Relaxed structures from a DFT study of interstitial O near the interface of Al2O3 on GaN(0001)

They can include metastable forms and reference structures, such as a clean host or a free molecule. Learned potentials proposed many of the starting structures, and made any amorphous part.

A periodic cell (Al104Ga150H8N150O159, charge -2), relaxed in HSE06:
571
Lattice="11.037 11.47 0 -11.92 11.47 0 -0.3313 -0.3754 23.6772" pbc="T T T"
N 2.551 4.028 0.025
N 0.797 10.096 0.046
N 0.366 21.552 0.05
N -0.516 4.794 0.124
N -3.611 5.501 0.052
N -3.161 13.931 0.131
N 8.306 13.935 0.124
N 2.089 15.471 0.09
N -0.952 16.255 0.129
N -4.033 16.98 0.066
N 0.353 1.695 0.18
N 4.779 6.293 0.223
N -4.503 8.553 0.156
N 6.982 8.564 0.171
N -7.563 9.354 0.198
N 3.911 9.379 0.198
N -5.366 11.646 0.239
N 6.104 11.648 0.246
N -0.099 13.159 0.208
N 4.312 17.729 0.176
N 1.698 7.075 0.256
N -1.419 7.828 0.276
N -2.318 10.888 0.287
N 9.169 10.898 0.285
N 1.252 18.529 0.263
N -1.856 19.303 0.298
Ga -9.734 13.688 0.645
Ga -8.914 10.647 0.711
Ga 2.546 10.633 0.749
Ga -6.746 12.965 0.662
Ga 4.723 12.956 0.679
Ga 1.72 13.666 0.713
Ga -4.55 15.219 0.678
Ga 6.92 15.213 0.676
Ga -7.604 15.95 0.736
Ga -0.986 3.014 0.758
Ga 1.248 5.24 0.771
Ga -1.892 6.004 0.795
Ga -4.918 6.752 0.77
Ga 3.49 7.587 0.831
Ga 0.349 8.358 0.828
Ga -5.803 9.831 0.818
Ga 5.68 9.832 0.833
Ga -0.512 11.339 0.804
Ga 7.871 12.206 0.848
Ga -1.433 14.485 0.783
Ga 3.874 15.94 0.757
Ga 0.791 16.715 0.804
Ga -2.322 17.479 0.809
Ga -5.335 18.23 0.795
Ga 3.048 19.043 0.821
Ga -0.082 19.833 0.836
Ga -0.931 22.814 0.781
Ga -2.782 9.078 0.876
Ga 8.708 9.092 0.882
Ga -3.611 12.204 0.854
N 2.123 2.215 2.646
N -0.97 2.979 2.714
N 4.314 4.499 2.712
N 1.236 5.27 2.728
N -4.945 6.792 2.735
N -8.926 10.632 2.695
N 2.541 10.628 2.717
N -0.522 11.378 2.75
N -6.721 12.921 2.665
N 4.744 12.916 2.672
N 1.673 13.675 2.685
N -1.411 14.447 2.736
N -4.513 15.205 2.686
N 6.956 15.205 2.68
N 3.867 15.963 2.722
N 0.792 16.735 2.749
N -0.957 22.852 2.731
N -1.862 6.022 2.751
N 3.441 7.574 2.769
N 0.357 8.336 2.768
N -2.748 9.093 2.805
N 8.733 9.097 2.809
N -5.821 9.86 2.762
N 5.652 9.86 2.771
N -3.624 12.166 2.785
N 7.851 12.167 2.778
N -2.296 17.488 2.763
N -5.376 18.264 2.754
N 3.002 19.034 2.761
N -0.079 19.803 2.774
Ga 0.369 1.707 3.335
Ga 2.555 3.982 3.344
Ga -8.481 12.418 3.319
Ga 2.992 12.41 3.35
Ga -6.274 14.694 3.326
Ga 5.201 14.69 3.335
Ga -0.527 4.757 3.371
Ga -3.633 5.505 3.356
Ga 4.769 6.278 3.355
Ga 1.676 7.046 3.389
Ga -1.416 7.806 3.39
Ga -4.517 8.573 3.402
Ga 6.966 8.576 3.408
Ga -7.604 9.365 3.358
Ga 3.872 9.364 3.379
Ga 0.797 10.114 3.407
Ga -2.297 10.885 3.403
Ga 9.19 10.892 3.386
Ga -5.408 11.66 3.364
Ga 6.071 11.661 3.366
Ga -0.086 13.169 3.37
Ga -3.189 13.958 3.378
Ga 8.292 13.962 3.36
Ga 2.11 15.45 3.367
Ga -0.97 16.223 3.396
Ga -4.068 16.972 3.368
Ga 4.326 17.747 3.359
Ga 1.238 18.516 3.393
Ga -1.852 19.278 3.388
Ga 0.367 21.591 3.383
N 0.351 1.699 5.299
N 2.541 3.989 5.31
N -0.535 4.755 5.329
N -3.629 5.522 5.311
N 4.759 6.294 5.314
N 1.663 7.046 5.341
N -1.415 7.811 5.342
N -4.51 8.59 5.348
N -7.607 9.357 5.315
N 3.864 9.36 5.331
N 9.184 10.883 5.335
N -5.399 11.654 5.318
N 6.073 11.655 5.316
N -8.492 12.412 5.288
N 2.979 12.408 5.31
N -0.096 13.162 5.329
N -3.179 13.94 5.338
N 8.298 13.945 5.318
N -6.275 14.699 5.293
N 5.199 14.697 5.297
N 2.096 15.453 5.327
N -4.069 16.987 5.322
N 4.32 17.761 5.314
N 1.226 18.509 5.341
N -1.857 19.276 5.338
N 0.347 21.577 5.331
N 6.966 8.59 5.351
N 0.782 10.107 5.353
N -2.294 10.881 5.354
N -0.975 16.217 5.35
Ga -4.073 3.743 5.945
Ga 4.315 4.501 5.921
Ga -8.045 7.57 5.948
Ga 7.846 12.156 5.947
Ga -6.732 12.922 5.941
Ga 4.741 12.921 5.949
Ga 3.87 15.973 5.929
Ga -0.085 -0.08 5.966
Ga 2.107 2.205 5.956
Ga -0.968 2.968 5.96
Ga 1.224 5.262 5.979
Ga -1.867 6.026 5.963
Ga -4.948 6.799 5.952
Ga 6.529 6.795 5.951
Ga 3.43 7.567 5.954
Ga 0.344 8.321 5.993
Ga -2.734 9.091 5.981
Ga 8.747 9.092 5.963
Ga -5.843 9.872 5.957
Ga 5.633 9.872 5.957
Ga -8.928 10.633 5.954
Ga 2.541 10.631 5.982
Ga -0.532 11.386 6.004
Ga -3.634 12.15 5.971
Ga 1.659 13.673 5.984
Ga -1.412 14.433 5.99
Ga -4.516 15.208 5.958
Ga 0.783 16.731 5.995
Ga -2.307 17.494 5.97
Ga -0.095 19.791 5.973
N -0.081 -0.095 7.917
N 2.092 2.204 7.918
N -0.969 2.958 7.919
N -4.073 3.748 7.894
N 4.308 4.512 7.866
N -1.876 6.025 7.914
N -4.943 6.819 7.898
N 6.533 6.811 7.897
N -8.057 7.574 7.896
N 3.419 7.573 7.907
N 0.342 8.312 7.948
N -2.719 9.089 7.933
N -5.849 9.885 7.905
N 5.623 9.882 7.903
N -8.942 10.629 7.9
N 2.525 10.631 7.931
N -3.635 12.137 7.927
N 7.841 12.144 7.898
N -6.746 12.925 7.889
N 4.722 12.925 7.895
N 1.645 13.673 7.945
N -4.515 15.209 7.91
N 3.859 15.987 7.871
N -2.317 17.488 7.92
N -0.099 19.777 7.922
N -3.162 20.555 7.909
N 1.21 5.263 7.95
N -0.522 11.374 7.963
N -1.407 14.421 7.952
N 0.768 16.73 7.965
Ga -2.749 2.458 8.522
Ga 2.564 3.983 8.532
Ga -6.716 6.304 8.493
Ga 4.761 6.296 8.494
Ga -4.508 8.622 8.528
Ga 6.972 8.616 8.506
Ga -7.617 9.363 8.533
Ga 3.856 9.365 8.542
Ga 9.186 10.877 8.543
Ga 6.061 11.676 8.544
Ga -3.191 13.922 8.548
Ga -6.297 14.705 8.512
Ga 5.183 14.712 8.496
Ga 0.338 1.671 8.594
Ga -0.579 4.75 8.573
Ga -3.64 5.535 8.558
Ga 1.669 7.052 8.583
Ga -1.418 7.787 8.597
Ga -10.689 10.081 8.572
Ga 0.784 10.08 8.626
Ga -2.292 10.876 8.591
Ga -5.421 11.674 8.568
Ga -8.5 12.402 8.56
Ga 2.97 12.406 8.592
Ga -0.1 13.14 8.648
Ga 2.12 15.451 8.555
Ga -1.02 16.218 8.592
Ga -4.081 16.997 8.56
Ga 1.23 18.528 8.576
Ga -1.856 19.258 8.578
N -6.704 6.325 10.414
N 4.77 6.313 10.419
N 6.977 8.666 10.435
N -6.31 14.728 10.442
N 5.173 14.739 10.415
N -2.755 2.462 10.456
N 2.589 3.981 10.487
N -0.613 4.745 10.542
N -3.671 5.542 10.519
N -4.503 8.679 10.459
N -7.63 9.37 10.468
N 3.841 9.379 10.482
N -10.678 10.014 10.515
N -2.274 10.88 10.539
N 9.197 10.878 10.478
N -5.459 11.727 10.521
N 6.031 11.722 10.489
N -8.529 12.395 10.508
N 2.939 12.404 10.547
N -3.196 13.926 10.482
N 2.143 15.451 10.516
N -4.113 17.002 10.521
N -1.856 19.222 10.528
N 0.323 1.634 10.579
N 1.689 7.022 10.568
N -1.415 7.751 10.551
N 0.795 10.011 10.591
N -0.11 13.106 10.646
N -1.054 16.214 10.567
N 1.246 18.504 10.555
Ga -4.104 3.727 11.034
Ga 1.21 5.206 11.019
Ga 5.625 9.924 11.049
Ga 0.771 16.698 11.023
Ga 2.102 2.207 11.145
Ga -1.017 2.929 11.124
Ga 4.355 4.555 11.097
Ga -4.976 6.878 11.08
Ga 6.504 6.871 11.06
Ga -7.999 7.587 11.094
Ga 3.48 7.587 11.088
Ga -2.717 9.102 11.116
Ga 8.765 9.108 11.078
Ga -5.87 9.929 11.094
Ga 7.834 12.141 11.135
Ga -4.545 15.19 11.055
Ga 3.92 16.036 11.081
Ga -8.953 10.607 11.168
Ga 2.527 10.62 11.216
Ga -12.005 11.258 11.22
Ga -3.656 12.143 11.177
Ga -6.809 13 11.186
Ga 4.698 13.005 11.155
Ga 1.667 13.695 11.235
Ga -1.467 14.4 11.164
Ga -0.112 19.724 11.249
Ga -1.951 6.016 11.289
Ga 0.332 8.225 11.28
Ga -0.522 11.263 11.308
Ga -2.394 17.496 11.286
H -3.622 12.095 12.715
H 7.892 12.077 12.668
O 1.072 4.983 12.843
O -4.891 7.396 12.839
O 6.577 7.38 12.821
O -7.622 7.499 12.894
O 3.878 7.524 12.885
O -2.403 8.93 12.94
O -6.204 10.002 12.901
O 5.338 9.989 12.867
O 4.343 13.444 12.905
O -4.65 14.843 12.872
O 6.836 14.865 12.853
O 4.274 16.271 12.925
O 0.652 16.527 12.856
O -2.862 20.414 12.896
O 1.845 2.426 12.966
O -1.113 3.003 13.044
O -8.964 10.818 13.032
O -7.231 13.469 12.958
O -7.215 16.242 12.962
O -0.712 22.091 12.961
O -0.252 10.683 13.096
O 2.547 10.857 13.108
O 1.347 13.961 13.071
O -1.582 14.498 13.087
O -2.902 17.601 13.146
O -0.224 19.325 13.144
O -2.43 6.112 13.153
O 0.226 7.811 13.186
Al -3.337 7.64 13.696
Al 5.109 14.807 13.733
Al -3.785 19.139 13.65
Al -2.787 2.92 13.835
Al 0.522 3.493 13.789
Al -6.203 8.38 13.821
Al 5.308 8.375 13.807
Al -6.34 14.784 13.79
Al -0.002 15.104 13.804
Al 4.01 6.104 13.931
Al 4.163 10.86 13.918
Al -3.267 14.376 13.93
Al 0.806 6.31 13.968
Al -7.413 10.881 14.003
Al 3.524 17.551 13.96
Al 0.376 17.877 13.96
Al -0.914 9.176 14.093
Al -1.352 20.67 14.063
Al -10.436 11.162 14.173
Al 1.1 11.163 14.319
Al -8.985 13.808 14.396
Al 2.303 13.922 14.586
O -3.298 12.775 14.745
O 8.092 12.809 14.664
O 0.24 0.89 14.799
O 2.416 6.192 14.761
O 6.972 8.608 14.836
O -0.753 16.721 14.825
O 1.933 17.739 14.828
O -0.273 5.138 14.872
O -4.514 8.611 14.868
Al -2.107 5.701 14.955
O -6.39 6.85 15.042
O -7.26 9.39 14.988
O 4.254 9.417 14.966
O -6.441 11.947 15.027
O 4.993 11.971 14.982
O 3.594 15.113 15.001
Al -2.603 17.227 14.951
O 5.081 6.89 15.055
O -1.809 7.594 15.12
O 9.392 10.263 15.138
O -8.88 12.155 15.113
O -7.751 14.953 15.08
O -2.244 19.114 15.1
O -2.555 3.997 15.154
O 0.698 9.651 15.246
O -2.055 10.22 15.229
Al 9.596 11.992 15.216
O -0.091 12.265 15.151
O -5.205 14.424 15.201
O 6.126 14.472 15.216
O -2.937 15.493 15.207
O 0.178 21.209 15.188
O 1.441 3.031 15.295
O 2.5 12.274 15.265
Al -1.829 11.949 15.375
O 0.811 14.642 15.389
Al 6.499 12.656 15.545
Al -4.94 12.614 15.598
O -4.426 17.395 15.647
O -3.948 5.945 15.666
Al 7.968 9.628 15.925
Al -3.533 9.626 15.97
Al -4.993 7.31 16.129
Al 6.515 7.33 16.123
Al -4.042 4.215 16.274
Al -4.473 15.681 16.309
Al 0.619 1.74 16.434
Al 2.407 6.478 16.516
O 7.175 11.065 16.473
Al 3.991 12.335 16.49
O -4.245 11.094 16.566
Al -7.499 12.31 16.57
Al 0.117 13.407 16.638
Al -0.656 16.464 16.626
Al 1.856 18.073 16.599
O -1.205 1.408 16.703
Al -0.121 4.938 16.706
Al -7.485 9.122 16.678
Al 4.056 9.159 16.654
Al 3.859 15.492 16.728
O 2.562 8.219 16.827
Al -7.654 15.34 16.825
O -1.728 5.759 16.937
O 0.748 6.406 16.925
O -9.009 8.315 16.903
Al 0.975 9.124 16.896
O -1.642 12.846 16.868
O -2.231 17.305 16.933
Al -1.851 7.556 17.046
Al -10.627 9.865 16.978
Al -2.208 19.123 17.041
O -3.498 8.254 17.094
O 0.237 17.825 17.061
O -3.915 19.73 17.054
O -5.822 12.914 17.206
O 5.66 12.891 17.174
O -6.174 8.028 17.344
O 5.339 8.089 17.343
O -10.651 11.71 17.262
O 3.352 13.882 17.29
O 3.267 5.252 17.415
O -0.699 8.869 17.442
O 3.938 10.762 17.441
O -6.024 15.93 17.367
O 5.463 15.995 17.369
O 2.776 16.759 17.426
O 0.115 3.356 17.469
O -7.513 10.722 17.459
O -8.259 13.781 17.451
O -0.566 14.958 17.525
O -1.161 20.519 17.472
O -2.976 3.773 17.731
O -3.428 15.288 17.788
Al -1.912 2.399 17.954
Al 6.671 11.797 18.006
Al -2.358 13.93 18.038
Al -4.816 11.846 18.086
O 1.023 12.853 18.097
O 1.544 9.879 18.479
Al -2.37 5.27 18.686
O -9.869 9.894 18.695
O 8.038 12.58 18.663
Al -2.854 16.847 18.682
O -3.453 12.654 18.768
O -1.764 7.165 18.972
Al 2.886 13.82 18.99
O -2.193 18.682 18.963
Al -6.397 7.651 19.062
Al 5.094 7.729 19.061
Al -1.194 9.308 19.113
O -5.565 10.752 19.233
O 5.877 10.803 19.229
Al -10.454 11.536 19.194
Al 1.07 11.473 19.208
Al -6.004 16.13 19.176
Al 5.465 16.094 19.193
Al -1.644 20.808 19.177
O -0.68 4.906 19.341
Al 4.066 10.672 19.341
O -0.642 11.024 19.319
Al -8.65 13.831 19.274
O 1.683 15.145 19.339
O 1.511 1.789 19.387
Al 0.444 3.24 19.411
Al 2.976 5.476 19.397
O -6.81 5.985 19.444
O 4.704 6.062 19.41
O 1.696 6.735 19.438
O 3.742 8.839 19.422
O -2.787 10.101 19.371
O 8.659 10.11 19.398
Al -7.394 10.597 19.361
Al -0.149 14.924 19.393
Al 2.485 16.798 19.364
O -1.068 2.233 19.497
O 2.235 3.929 19.508
O -7.706 8.76 19.462
O -1.378 13.651 19.534
O -1.223 16.414 19.46
O 1.244 18.098 19.504
O -1.11 22.501 19.475
O 2.932 12.094 19.587
O -3.917 5.157 19.7
Al 1.926 8.497 19.665
Al -2.085 11.961 19.682
Al 9.373 11.995 19.697
O -8.318 12.061 19.671
O 4.384 14.731 19.686
O -7.025 14.788 19.729
O -4.373 16.699 19.71
Al 1.502 19.904 19.658
Al -0.171 6.617 19.76
Al -0.619 18.127 19.787
O -4.97 8.068 19.941
Al -4.363 9.663 19.859
Al 7.087 9.737 19.904
O 6.499 8.137 19.96
O 0.097 8.505 20.092
O -0.345 19.941 20.113
O 1.126 11.21 21.143
O -10.279 11.138 21.218
O 0.521 3.6 21.344
O 3.965 10.647 21.321
O 0.1 15.085 21.319
O 2.622 16.579 21.309
O 3.057 5.298 21.382
O -7.448 10.56 21.374
O -2.604 12.09 21.425
O 8.831 12.107 21.427
O -5.165 13.575 21.393
O 6.289 13.561 21.369
O -0.707 6.287 21.507
O -9.435 8.574 21.5
O 2.036 8.694 21.479
O -8.475 13.81 21.496
O 5.38 16.232 21.55
O -2.516 3.86 21.603
Al -3.865 5.123 21.643
O -4.227 9.738 21.632
Al -8.706 11.909 21.594
O 2.964 13.754 21.557
Al 4.804 14.416 21.568
Al -6.644 14.452 21.564
O -2.952 15.336 21.603
O -6.089 16.294 21.599
O -1.142 17.776 21.551
Al 2.253 3.723 21.738
O -3.45 6.908 21.728
O 7.216 9.791 21.672
Al 2.712 11.935 21.684
Al -4.303 16.62 21.659
O -3.89 18.409 21.74
O -6.627 7.614 21.769
O 4.846 7.685 21.775
O -1.447 9.259 21.763
Al 0.463 9.605 21.768
O -1.899 20.728 21.763
Al 0.074 21.054 21.759
Al -0.861 4.5 21.907
Al -4.841 8.056 21.888
Al 6.645 8.09 21.904
Al -3.554 13.61 21.919
Al 7.904 13.613 21.911
Al 1.796 15.111 21.875
Al -1.306 15.994 21.913
Al 4.515 5.944 22.048
Al -7.814 8.966 22.008
Al 3.665 9.029 22.016
Al 4.048 17.351 21.983
Al -1.834 7.508 22.119
Al -2.717 10.466 22.143
Al 8.771 10.479 22.138
Al -2.27 18.997 22.143
H 0.008 1.3 22.838
H 1.387 6.724 22.915
H -5.677 11.233 22.896
H 5.813 11.241 22.904
H -0.454 12.765 22.867
H 0.921 18.195 22.922
N -8.793 12.004 23.633
N 2.652 11.987 23.663
N 4.821 14.336 23.666
N -6.64 14.353 23.669
